Computed values

ωB97M-V//r2SCAN+rVV10 gives the reaction O-Co(C5H5)* + H2 → O-CoH* + CpH (co-reactant's ligand exchange; following O-H* + CoCp2 → O-Co(C5H5)* + CpH; the grafted Co is bonded to one O and one OH of the surface) on α-cristobalite SiO2(101) with 4.9 single Si-OH groups per nm² (lateral cell area of 1.63 nm²) (remark: not checked against measurements; its electronic state is in doubt; the reference surface isn't in its lowest form) an adsorption energy before reaction (negative if bound) of -0.11 eV, a reaction energy (from the separated reactants to the separated products) of 0.92 eV and a reaction energy (from the separated reactants to the adsorbed products, before desorption) of 0.50 eV. ωB97M-V//r2SCAN+rVV10 predicts that the etch step (*Ge)3Ge(OCH3) + HCl(g) → (*Ge)2GeCl(OCH3) + *GeH (HCl breaking the Ge-Ge back bond) on Ge(111), with one H on each top Ge atom (1.25 nm² cell) (remark: not checked against measurements) has an adsorption energy before reaction (negative if bound) of -0.39 eV and a reaction energy (from the separated reactants to the product) of 0.15 eV. HSE06-D3(BJ)//r2SCAN+rVV10 gives the reaction Ge2H6(g) → Ge2H5* + H* (dissociative adsorption) at two top atoms that face each other across a trough (bare Si and bare Si) on otherwise H-terminated Si(110) (lateral cell area of 1.25 nm²) (remark: not checked against measurements) an adsorption energy before reaction (negative if bound) of -0.52 eV and a reaction energy (from the separated reactants to the product) of -2.86 eV.